Computed values

With r2SCAN+D3(BJ), we obtain for beta-Sn3N4 a volume of 16.5 Å³ per atom.
Calculations on CdB2ZrO6 (No. 148) with rVV10 yield a hole mass (harmonic mean over directions) of 1.237 m_e.
With DFT-PBEsol, we obtain for Sc2PbSnO6 (No. 148) a volume of 14.0 Å³ per atom.
With DFT (LDA), we obtain for ordered Si0.5Ge0.5 (No. 187) an elastic constant C33 of 203.0 GPa and an elastic constant C44 of 48.21 GPa.